[PBEsol ΔSCF on r²SCAN+rVV10 geometries] TaN(100) (cubic, clean, distorted), N atom (in N2; bonded to N, and to Ta of the surface) of reacted N2O (split into N2 (on Ta) and O (on Ta)), adsorption density 0.65 nm⁻² (remark: its lab check passed, but had no case like this; the thin slab distorts; the surface is metastable, as it has a lower form; the slab is probably too thin, so it may be 0.4 eV off; other products may be lower): binding energy E_b of the nitrogen 1s level with respect to the Fermi energy after calibration to one experimental line = 400.18 eV, XPS chemical shift of N 1s from the substrate component = 1.55 eV
[HSE] monoclinic hafnium(IV) oxide (P2₁/c), interstitial iron (Feᵢ), charge 0, spin 1, about C1 symmetry, nucleus: O with 3 Hf at 2.06 to 2.18 Å, 2.52 Å from the atom with the most spin: ¹⁷O HFC principal value A_ii (lowest in magnitude) = -8.19 MHz, oxygen-17 hyperfine interaction tensor eigenvalue with the middle absolute value = -8.32 MHz, oxygen-17 hyperfine interaction tensor eigenvalue farthest from zero = -15.7 MHz, core-polarisation term of the isotropic ¹⁷O HFCC = 1.38 MHz